DFT results

Crystal  System  Theory  Remark  Result
reaction [Ga(C$_2$H$_3$O$_2$)(H$_2$O)$_5$]²⁺ + C$_2$H$_3$O$_2$⁻ ⇌ [Ga(C$_2$H$_3$O$_2$)$_2$(H$_2$O)$_4$]⁺ + H$_2$O in aqueous solution  ligand, in any protonation state: acetate  ωB97M-V/SMD//B3LYP-D4 with no outer waters  this method missed its lab check; the method's mean absolute error on like measurements is 8.1 log units  binding constant expressed as log10 K at 25 °C 11.8; standard Gibbs free energy of reaction at 25 °C -67.3 kJ mol⁻¹
[In(C$_2$H$_8$N$_2$)(H$_2$O)$_4$]³⁺(aq) + C$_2$H$_8$N$_2$(aq) ⇌ [In(C$_2$H$_8$N$_2$)$_2$(H$_2$O)$_2$]³⁺(aq) + 2 H$_2$O  ligand, in any protonation state: ethylenediamine  r2SCAN-D4/SMD//B3LYP-D4 with 12 explicit outer waters  the same calculation in ωB97M-V/SMD missed its lab check; the method's mean absolute error on like measurements is 1.9 log units; a structure keeps a stray imaginary mode  binding constant expressed as log10 K at 25 °C 9.1
the aqueous equilibrium [Ga(H2PO4)(H2O)5]²⁺ + H2PO4⁻ ⇌ [Ga(H2PO4)2(H2O)4]⁺ + H2O  ligand, in any protonation state: phosphate  PBE0-D3(BJ)/SMD//B3LYP-D4 with 12 explicit outer waters  the same calculation in ωB97M-V/SMD missed its lab check; the method's mean absolute error on like measurements is 2.2 log units  binding constant expressed as log10 K at 25 °C -0.6
the aqueous equilibrium [Ce(H2O)8]³⁺ + C2H4NO2⁻ ⇌ [Ce(C2H4NO2)(H2O)7]²⁺ + H2O  ligand, in any protonation state: glycinate  r2SCAN-D4/SMD//B3LYP-D4 with no outer waters  the same calculation in ωB97M-V/SMD missed its lab check; the method's mean absolute error on like measurements is 8.8 log units; Ce's f orbital was held fixed, which can move it by several kJ/mol  binding constant expressed as log10 K at 25 °C 8.7
aqueous equilibrium [MnF5]²⁻ + F⁻ ⇌ [MnF6]³⁻  -  ωB97M-V/SMD//B3LYP-D4 with no outer waters  this method missed its lab check; the method's mean absolute error on like measurements is 8.1 log units  binding constant expressed as log10 K at 25 °C 0.9; standard Gibbs free energy of reaction at 25 °C -5.4 kJ mol⁻¹
the aqueous equilibrium [Cu(H2O)6]²⁺ + C3H3NS ⇌ [Cu(C3H3NS)(H2O)5]²⁺ + H2O  ligand, in any protonation state: thiazole  ωB97M-V/SMD//B3LYP-D4 with no outer waters  this method missed its lab check; the method's mean absolute error on like measurements is 8.1 log units  binding constant expressed as log10 K at 25 °C 2.8; standard Gibbs free energy of reaction at 25 °C -16.0 kJ mol⁻¹
[Y(H$_2$O)$_8$]³⁺(aq) + C$_5$H$_7$O$_2$⁻(aq) ⇌ [Y(C$_5$H$_7$O$_2$)(H$_2$O)$_6$]²⁺(aq) + 2 H$_2$O  ligand, in any protonation state: acetylacetonate  LC-ωPBE-D3(BJ)/SMD//B3LYP-D4 with no outer waters  the same calculation in ωB97M-V/SMD missed its lab check; the method's mean absolute error on like measurements is 8.8 log units  binding constant expressed as log10 K at 25 °C 15.5
aqueous-phase conversion of [Co(H$_2$O)$_6$]³⁺ to [CoCl(H$_2$O)$_5$]²⁺ by coordination of Cl⁻ and loss of H$_2$O  -  LC-ωPBE-D3(BJ)/SMD//B3LYP-D4 with no outer waters  the same calculation in ωB97M-V/SMD missed its lab check; the method's mean absolute error on like measurements is 8.8 log units  binding constant expressed as log10 K at 25 °C 15.6
reaction of [Cd(H$_2$O)$_7$]²⁺ with NO$_3$⁻ in water to give [Cd(NO$_3$)(H$_2$O)$_5$]⁺ and 2 H$_2$O  ligand, in any protonation state: nitrate  PBE0-D3(BJ)/SMD//B3LYP-D4 with no outer waters  the same calculation in ωB97M-V/SMD missed its lab check; the method's mean absolute error on like measurements is 8.8 log units  binding constant expressed as log10 K at 25 °C 3.5
stepwise complex formation equilibrium [WF$_5$(H$_2$O)] + F⁻ ⇌ [WF$_6$]⁻ + H$_2$O in aqueous medium  -  ωB97M-V/SMD//B3LYP-D4 with 12 explicit outer waters  this method missed its lab check; the method's mean absolute error on like measurements is 1.8 log units; a species often fell apart among outer waters  binding constant expressed as log10 K at 25 °C 3.1; standard Gibbs free energy of reaction at 25 °C -17.7 kJ mol⁻¹
CeF4(H2O)4(aq) + F⁻ = CeF5(H2O)2⁻ + 2 H2O  -  r2SCAN-D4/SMD//B3LYP-D4 with no outer waters  the same calculation in ωB97M-V/SMD missed its lab check; the method's mean absolute error on like measurements is 8.8 log units  binding constant expressed as log10 K at 25 °C 18.4
[Co(H$_2$O)$_6$]²⁺ + I⁻ = [CoI(H$_2$O)$_5$]⁺ + H$_2$O in aqueous solution  -  LC-ωPBE-D3(BJ)/SMD//B3LYP-D4 with no outer waters  the same calculation in ωB97M-V/SMD missed its lab check; the method's mean absolute error on like measurements is 8.8 log units  binding constant expressed as log10 K at 25 °C 4.1
ligand exchange reaction [CrCl$_2$(H$_2$O)$_4$]⁺ + Cl⁻ → [CrCl$_3$(H$_2$O)$_3$] + H$_2$O in water  -  r2SCAN-D4/SMD//B3LYP-D4 with no outer waters  the same calculation in ωB97M-V/SMD missed its lab check; the method's mean absolute error on like measurements is 8.8 log units  binding constant expressed as log10 K at 25 °C 8.8
aqueous equilibrium [Ru(H2O)6]³⁺ + C10H12N2O8⁴⁻ ⇌ [Ru(C10H12N2O8)(H2O)]⁻ + 5 H2O  ligand, in any protonation state: ethylenediaminetetraacetate  ωB97M-V/SMD//B3LYP-D4 with 12 explicit outer waters  this method missed its lab check; the method's mean absolute error on like measurements is 1.8 log units; a structure keeps a stray imaginary mode  binding constant expressed as log10 K at 25 °C 42.8; standard Gibbs free energy of reaction at 25 °C -244.4 kJ mol⁻¹
the aqueous equilibrium [Cd(H2O)7]²⁺ + H2PO4⁻ ⇌ [Cd(H2PO4)(H2O)5]⁺ + 2 H2O  ligand, in any protonation state: phosphate  ωB97M-V/C-PCM//B3LYP-D4 with no outer waters  the same calculation in ωB97M-V/SMD missed its lab check  binding constant expressed as log10 K at 25 °C 8.5
the aqueous equilibrium [Mn(NH3)5(H2O)]²⁺ + NH3 ⇌ [Mn(NH3)6]²⁺ + H2O  -  ωB97M-V/C-PCM//B3LYP-D4 with no outer waters  the same calculation in ωB97M-V/SMD missed its lab check  binding constant expressed as log10 K at 25 °C 0.6
aqueous complex formation ([Zn(H$_2$O)$_6$]^2+ + C$_2$H$_6$O$_7$P$_2$^2- = [Zn(C$_2$H$_6$O$_7$P$_2$)(H$_2$O)$_4$] + 2 H$_2$O)  ligand, in any protonation state: 1-hydroxyethane-1,1-diphosphonate  PBE0-D3(BJ)/SMD//B3LYP-D4 with no outer waters  the same calculation in ωB97M-V/SMD missed its lab check; the method's mean absolute error on like measurements is 8.8 log units  binding constant expressed as log10 K at 25 °C 12.9
reaction [Ba(H$_2$O)$_9$]²⁺ + NO$_3$⁻ ⇌ [Ba(NO$_3$)(H$_2$O)$_8$]⁺ + H$_2$O in aqueous solution  ligand, in any protonation state: nitrate  ωB97M-V/SMD//B3LYP-D4 with no outer waters  this method missed its lab check; the method's mean absolute error on like measurements is 8.1 log units  binding constant expressed as log10 K at 25 °C -0.3; standard Gibbs free energy of reaction at 25 °C 1.7 kJ mol⁻¹
reaction [Cu(H$_2$O)$_6$]²⁺ + C$_6$H$_5$O⁻ ⇌ [Cu(C$_6$H$_5$O)(H$_2$O)$_5$]⁺ + H$_2$O in aqueous solution  ligand, in any protonation state: phenolate  ωB97M-V/SMD//B3LYP-D4 with 12 explicit outer waters  this method missed its lab check; the method's mean absolute error on like measurements is 1.8 log units  binding constant expressed as log10 K at 25 °C 5.4; standard Gibbs free energy of reaction at 25 °C -30.9 kJ mol⁻¹
reaction [Ru(H$_2$O)$_6$]³⁺ + CH$_5$N ⇌ [Ru(CH$_5$N)(H$_2$O)$_5$]³⁺ + H$_2$O in aqueous solution  ligand, in any protonation state: methylamine  LC-ωPBE-D3(BJ)/SMD//B3LYP-D4 with no outer waters  the same calculation in ωB97M-V/SMD missed its lab check; the method's mean absolute error on like measurements is 8.8 log units  binding constant expressed as log10 K at 25 °C 12.5
reaction [Cu(H$_2$O)$_6$]²⁺ + H$_2$PO$_2$⁻ ⇌ [Cu(H$_2$PO$_2$)(H$_2$O)$_5$]⁺ + H$_2$O in aqueous solution  ligand, in any protonation state: hypophosphite  LC-ωPBE-D3(BJ)/SMD//B3LYP-D4 with no outer waters  the same calculation in ωB97M-V/SMD missed its lab check; the method's mean absolute error on like measurements is 8.8 log units  binding constant expressed as log10 K at 25 °C 8.9
aqueous complex formation ([Cu(H$_2$O)$_6$]^2+ + S$_2$O$_3$^2- = [Cu(S$_2$O$_3$)(H$_2$O)$_3$] + 3 H$_2$O)  ligand, in any protonation state: thiosulfate  r2SCAN-D4/SMD//B3LYP-D4 with 12 explicit outer waters  the same calculation in ωB97M-V/SMD missed its lab check; the method's mean absolute error on like measurements is 1.9 log units  binding constant expressed as log10 K at 25 °C 12.4
aqueous complex formation ([Ba(H$_2$O)$_9$]^2+ + C$_2$H$_6$O$_7$P$_2$^2- = [Ba(C$_2$H$_6$O$_7$P$_2$)(H$_2$O)$_6$] + 3 H$_2$O)  ligand, in any protonation state: 1-hydroxyethane-1,1-diphosphonate  PBE0-D3(BJ)/SMD//B3LYP-D4 with 12 explicit outer waters  the same calculation in ωB97M-V/SMD missed its lab check; the method's mean absolute error on like measurements is 2.2 log units  binding constant expressed as log10 K at 25 °C 1.9
aqueous-phase complex formation equilibrium [Co(H$_2$O)$_6$]³⁺ + C$_2$H$_3$O$_2$⁻ ⇄ [Co(C$_2$H$_3$O$_2$)(H$_2$O)$_5$]²⁺ + H$_2$O  ligand, in any protonation state: acetate  ωB97M-V/C-PCM//B3LYP-D4 with no outer waters  the same calculation in ωB97M-V/SMD missed its lab check  binding constant expressed as log10 K at 25 °C 28.6
complex formation equilibrium [Ga(H$_2$O)$_6$]³⁺ + C$_4$H$_2$O$_4$²⁻ ⇄ [Ga(C$_4$H$_2$O$_4$)(H$_2$O)$_4$]⁺ + 2 H$_2$O in aqueous medium  ligand, in any protonation state: maleate  DLPNO-CCSD(T)/CBS//B3LYP-D4 plus ωB97M-V/SMD solvation with no outer waters  the same calculation in ωB97M-V/SMD missed its lab check; the method's mean absolute error on like measurements is 9.5 log units  binding constant expressed as log10 K at 25 °C 24.0
complexation equilibrium [ScF$_4$(H$_2$O)$_2$]⁻(aq) + F⁻(aq) ⇌ [ScF$_5$(H$_2$O)]²⁻(aq) + H$_2$O  -  r2SCAN-D4/SMD//B3LYP-D4 with no outer waters  the same calculation in ωB97M-V/SMD missed its lab check; the method's mean absolute error on like measurements is 8.8 log units  binding constant expressed as log10 K at 25 °C 11.1
reaction [Hg(H$_2$O)$_6$]²⁺ + SO$_4$²⁻ ⇌ [Hg(SO$_4$)(H$_2$O)$_5$] + H$_2$O in aqueous solution  ligand, in any protonation state: sulfate  ωB97M-V/SMD//B3LYP-D4 with no outer waters  this method missed its lab check; the method's mean absolute error on like measurements is 8.1 log units  binding constant expressed as log10 K at 25 °C 10.3; standard Gibbs free energy of reaction at 25 °C -58.6 kJ mol⁻¹
reaction [Ru(H$_2$O)$_6$]³⁺ + C$_3$H$_3$NS ⇌ [Ru(C$_3$H$_3$NS)(H$_2$O)$_5$]³⁺ + H$_2$O in aqueous solution  ligand, in any protonation state: thiazole  PBE0-D3(BJ)/SMD//B3LYP-D4 with 12 explicit outer waters  the same calculation in ωB97M-V/SMD missed its lab check; the method's mean absolute error on like measurements is 2.2 log units  binding constant expressed as log10 K at 25 °C 8.0
reaction [In(H$_2$O)$_6$]³⁺ + NH$_3$ ⇌ [In(NH$_3$)(H$_2$O)$_5$]³⁺ + H$_2$O in aqueous solution  -  r2SCAN-D4/SMD//B3LYP-D4 with 12 explicit outer waters  the same calculation in ωB97M-V/SMD missed its lab check; the method's mean absolute error on like measurements is 1.9 log units  binding constant expressed as log10 K at 25 °C 6.4
complexation equilibrium [ZrCl$_5$(H$_2$O)]⁻(aq) + Cl⁻(aq) ⇌ [ZrCl$_6$]²⁻(aq) + H$_2$O  -  ωB97M-V/SMD//B3LYP-D4 with 12 explicit outer waters plus a DLPNO-CCSD(T) correction found without them  the same calculation in ωB97M-V/SMD missed its lab check; the method's mean absolute error on like measurements is 2.3 log units  binding constant expressed as log10 K at 25 °C -4.8
aqueous-phase complex formation equilibrium [Au(H$_2$O)$_4$]³⁺ + NO$_3$⁻ ⇄ [Au(NO$_3$)(H$_2$O)$_3$]²⁺ + H$_2$O  ligand, in any protonation state: nitrate  r2SCAN-D4/SMD//B3LYP-D4 with 12 explicit outer waters  the same calculation in ωB97M-V/SMD missed its lab check; the method's mean absolute error on like measurements is 1.9 log units  binding constant expressed as log10 K at 25 °C 3.0
reaction [Ga(H$_2$O)$_6$]³⁺ + NH$_2$OH ⇌ [Ga(NH$_2$OH)(H$_2$O)$_5$]³⁺ + H$_2$O in aqueous solution  ligand, in any protonation state: hydroxylamine  ωB97M-V/SMD//B3LYP-D4 with 12 explicit outer waters plus a DLPNO-CCSD(T) correction found without them  the same calculation in ωB97M-V/SMD missed its lab check; the method's mean absolute error on like measurements is 2.3 log units  binding constant expressed as log10 K at 25 °C 3.2